Simulation summary

Au₂CuIn₃PdSn [Pm, No. 6], (2,2) superlattice
functional: DFT-PBE
average bond length from Cu to its 9 closest atoms: 2.818 Å
average bond length from Pd to its 9 closest atoms: 2.832 Å